Computed values

HSE06-D3(BJ)//r2SCAN+rVV10 run on Si(111), with one H on each top Si atom, etch step (*Si)3SiH + F(g) → (*Si)3Si• + HF(g) (F• taking H), 1.15 nm² cell (remark: this method missed its lab check on barriers; a lower path may exist; no saddle was found; semilocal DFT tends to lower or remove radicals' barriers) finished: effective barrier (largest energy rise from an earlier to a later state along the pathway, including desorption) = 0.17 eV
HSE06 on r2SCAN+rVV10 geometries run on antiparallel bilayer HfS2 with AbC AcB stacking, 2 GPa pressure applied perpendicular to the layers, first letter is the lowest site, anion sites in capitals (remark: not checked against measurements) finished: ⟨φ⟩_top − ⟨φ⟩_bottom (layer averages of the electrostatic potential at the atoms) = 16.5 mV